{"formula": "monoclinic hafnia", "case": "Pd(Hf), total magnetic moment 0 μB for q = -2 and 1 μB for q = -3", "xc": "HSE", "remark": "the host also self-traps holes; such energies were too low in their lab check", "E_em for hole capture at q = -3 (vertical, if radiative) [eV]": 3.07, "vertical photoionization energy for hole emission from charge state -2 [eV]": 5.72}
{"formula": "SiO₂ on (111) silicon", "case": "Si atom (bonded to 4 O at 1.60 to 1.63 Å; 5.8 Å into the amorphous SiO2 from the interface) in a stack", "xc": "HSE06 ΔSCF", "remark": "atoms' shifts narrowly missed their lab check; one small model of the interface; the frozen core made Si's shifts 12% too large in test molecules; includes this model's interface dipole", "ΔBE(Si 2p) vs. the mean in the Si interior [eV]": 3.89}
{"formula": "pseudomorphic Fe overlayer on Au(100)", "case": "θ = 2 ML", "xc": "r2SCAN+rVV10", "electronic work function (EWF) [eV]": 3.79, "min. distance, first deposited layer to substrate gold atoms [Å]": 2.71, "QTAIM (Bader) charge per atom of the first layer [e]": 0.27, "magnitude of the topmost atomic layer's Hirshfeld magnetic moment per atom (spin only) [Bohr magnetons]": 3.15, "first moment of the top layer's d-projected DOS relative to E_F [eV]": -1.33}
{"formula": "NiAl", "sg": "Pm-3m", "case": "free-standing 0.81 nm thick (110) film, 4 atomic layers", "xc": "r²SCAN", "relaxed interlayer spacing d_1,2 (layers numbered from the top) [Å]": 2.017, "relaxed interlayer spacing d_2,3 (layers numbered from the top) [Å]": 2.006, "relaxed interlayer spacing d_3,4 (layers numbered from the top) [Å]": 2.017}
{"formula": "gas-phase dissociation Ir(MeCp)(CO)2 → Ir(CO)2 + MeCp", "xc": "PBE0-D3(BJ)//ωB97X-D3(BJ)", "remark": "not checked against measurements", "bond cleavage energy at 0 K [eV]": 4.10}
{"formula": "amorphous Ga-Zn-O with Ga:Zn = 1:1", "case": "Zn atom (bonded to 5 O; 2.75 Å from the defect) at an O vacancy holding one H (charge -1; as H on metal; the missing O was bonded to 3 Ga; nearest metals Ga at 1.8 Å, Ga at 1.9 Å, Ga at 2.3 Å, Zn at 3.1 Å and Zn at 3.2 Å)", "xc": "r²SCAN", "remark": "such values missed their lab check; a learned potential made the glass; metals trap two of the electrons, and in HSE06 such forms are almost never as stable as charge +1", "C_Q(⁶⁷Zn) [MHz]": 13.2, "η_Q": 0.57}
{"formula": "isolated slab with 4 metal-atom layers built from bulk ferroelectric Pca21 Hf₀.₅Zr₀.₅O₂ in the (101) orientation", "case": "spontaneous polarization along c, Hf/Zr/Hf/Zr plane sequence, 1 OH⁻/37 Å² added to the + face, 1 H⁺/37 Å² to the − face", "xc": "r2SCAN+rVV10", "remark": "not checked against measurements", "mean bond length of oxygen with 2 cation neighbours on the negatively polarised face [Å]": 1.98, "mean Bader charge q_B of oxygen with 2 cation neighbours at the negatively polarised face [e]": -1.25, "mean bond length of oxygen with 3 cation neighbours on the negatively polarised face [Å]": 2.14, "mean Bader charge q_B of oxygen with 3 cation neighbours at the negatively polarised face [e]": -1.32, "average cation–OH bond length for 2-fold coordinated OH on the negative polar surface [Å]": 2.22, "avg. Bader partial charge of OH (bound to 2 cations, negative polar surface) [e]": -0.71}
{"formula": "gas-phase reaction Al(iPr-amd)Cl2 → Al(iPr-amd)Cl + Cl", "case": "iPr-amd: N,N'-diisopropylacetamidinate", "xc": "PBE0-D3(BJ)", "remark": "not checked against measurements", "ΔH_298K of reaction [kJ mol⁻¹]": 511.3, "molar reaction entropy at 298 K, 1 bar [J/(mol K)]": 139}
{"formula": "amorphous phase of In-Ga-Zn-O with 1:4:1 cation stoichiometry", "case": "metal with the most spin at an O vacancy holding one H (charge 0; with one electron trapped on metals)", "xc": "HSE06 on r2SCAN geometries", "remark": "not checked against measurements; a learned potential made the glass; this method's Ga and In couplings were 30 to 70% too small in two measured radicals; the isotropic part lacks core polarization; such forms are almost never the stable ones; most sites may ionize in a larger cell", "isotropic ⁶⁹Ga hyperfine coupling (mean over 7 sites where that is Ga) [MHz]": 2473, "isotropic ⁶⁹Ga hyperfine coupling (lowest of 7 sites where that is Ga) [MHz]": 1143, "isotropic ⁶⁹Ga hyperfine coupling (highest of 7 sites where that is Ga) [MHz]": 3952, "scatter (1σ) of the isotropic ⁶⁹Ga hyperfine coupling (over 7 sites where that is Ga) [MHz]": 872, "isotropic ⁶⁹Ga hyperfine coupling (mean over the 3 sites where it's bonded to 3 O) [MHz]": 1789, "isotropic ⁶⁹Ga hyperfine coupling (mean over the 3 sites where it's bonded to 4 O) [MHz]": 3107}
{"formula": "Ru (0001), bare", "case": "(cyclopentadienyl)tris(dimethylamido)hafnium adsorbed on a full inhibitor layer of butanoic acid (bound by nPrCOOH → C4H7O2* + ½ H2; 6.3 per nm²), less one molecule per cell,, slab cell with a surface area of 1.57 nm²", "xc": "transition-state theory on optB88-vdW//r2SCAN+rVV10", "remark": "not checked against measurements; with estimated vibrations", "log10 k_des (k_des in s⁻¹) for desorption of the intact molecule at 150 °C": 10.5, "log10 k_des (k_des in s⁻¹) for desorption of the intact molecule at 250 °C": 12.2}
{"formula": "the gas-phase reaction GaH2(CF3) → GaH + CHF3", "xc": "ωB97M-V//PBE0-D3(BJ)", "remark": "not checked against measurements", "ΔH_298K for the reaction [kJ mol⁻¹]": 30.9, "ΔG_r at 298 K and 1 bar [kJ mol⁻¹]": -5, "ΔG_r at 500 K and 1 bar [kJ mol⁻¹]": -29, "ΔG_r at 700 K and 1 bar [kJ mol⁻¹]": -52}
{"formula": "c-indium(III) oxide", "case": "Mg(In), In site with C2 symmetry, charge state -1, free-carrier scattering neglected, defect concentration 1 × 10²⁰ cm⁻³", "xc": "r2SCAN + T-matrix and Boltzmann transport", "remark": "this method missed its lab check on dopants that give free carriers; the defect's scattering is probably a little low", "κ_L at 200 K [W/(m·K)]": 21.4, "κ_L at 400 K [W/(m·K)]": 9.30, "κ_L at 600 K [W/(m·K)]": 6.20}
{"formula": "β-Si3N4", "sg": "P63/m", "case": "Cd on Si's site, net spin 1 μB at charge +1 and 2 μB at charge 0", "xc": "HISS", "remark": "the spin is unsure; a lower electronic state was found; such values missed their lab check", "energy released on relaxing charge state +1 from the equilibrium geometry of charge state 0 to its own [eV]": 0.83, "energy released on relaxing charge state 0 from the equilibrium geometry of charge state +1 to its own [eV]": 4.45}
{"formula": "Cu(111) with no preadsorbed species", "case": "band of the C-C stretch of CH3 bonded to C (mixed with the rock of CH3 bonded to C; skeletal bend at S bonded to C and two Cu; one mode per cell) at the reacting site after the step EtSH → SEt* + H* (EtSH dissociates at a bond to H), A_cell = 0.9 nm²", "xc": "r2SCAN+rVV10", "remark": "such values missed their lab check in r2SCAN+rVV10; the product may have lower forms", "harmonic frequency ω [cm⁻¹]": 1060, "vibrational wavenumber in the harmonic approximation with hydrogen exchanged for deuterium [cm⁻¹]": 897}
{"formula": "gaseous CH3I", "case": "name: iodomethane", "xc": "ωB97M-V//ωB97X-D3(BJ)", "energy change on structural relaxation of the cation after vertical ionization [eV]": -0.02}
{"formula": "hydroxylated α-Al2O3(0001), with 15.3 bridging OH per nm²", "case": "surface Al atom (bonded to 5 O, and to N of the adsorbate; 1.2 Å below the adsorbate-free surface's top heavy atom) beside the adsorbed product of the step OH* + aniline → NHPh* + H2O, coverage 0.73 per nm²", "xc": "r2SCAN ΔSCF on r2SCAN+rVV10 geometries", "remark": "its calibration, in a metal, may not carry over; the product may have lower forms", "Al 2p3/2 BE (vs. E_vac of the adsorbate-free surface, one-point calibration to experiment) [eV]": 77.71}